hybrid DFT (HSE06) run on Sr2HfPbO6 (P4/mmm, tetragonal) finished: theoretical E_g (direct) = 2.318 eV
hybrid DFT (HSE06) run on HfP2S6 (Fdd2) finished: theoretical E_g (direct) = 3.340 eV
DFT-PBEsol run on Pb2BiNbO6 (Amm2, orthorhombic) finished: theoretical E_g (direct) = 1.924 eV
HSE06@PBE run on alpha-WSnO4, +2.4% biaxial strain in (010), no Poisson relaxation finished: theoretical E_g (direct) = 2.697 eV; vs lab value: unstrained WSnO4 (β, P213): optical gap 2.91 eV (powder, microcubes)
DFT-PBE run on ZrSiO4 (I41/amd), -4.5% uniaxial strain along [110], other dimensions held finished: theoretical E_g (direct) = 5.123 eV
r2SCAN+rVV10 run on Sr2HfSnO6 (I4/m) finished: theoretical E_g (direct) = 4.903 eV
PBE0@PBE run on MoTe2, sheet, +2.4% uniaxial strain along a shortest lattice vector finished: theoretical E_g (direct) = 2.332 eV
DFT-PBE run on BaSnHf2O6 (Amm2), +1% uniaxial strain along [100] finished: theoretical E_g (direct) = 3.458 eV